According to r2SCAN, monoclinic ordered K$_{1.5}$Rb$_{0.5}$GeAs$_2$ (Cm) (uniaxial strain ε = -1% along [100]) has a largest Rb–ligand distance in the first coordination shell of 3.659 angstrom and a mean transverse normal strain of 0.242 %.